Calculated properties

clean Rh(111), surface Rh atom (bonded to 9 Rh, and to C of the adsorbate; 0.2 Å above the adsorbate-free surface's top heavy atom; one of 2 alike) beside the adsorbed product of the step ZnEt* → Zn* + Et* (earlier: ZnEt2 dissociates at its bond to Et), at a coverage of 1.01/nm² by RPBE ΔSCF on r2SCAN+rVV10 geometries (remark: its lab check passed, but had no case like this; the product may have lower forms) → E$_{B}$(Rh 3d5/2) (E$_{F}$ = 0, calibrated to one experimental line) 307.07 eV, Rh 3d5/2 relative binding energy (substrate line set to zero) -0.15 eV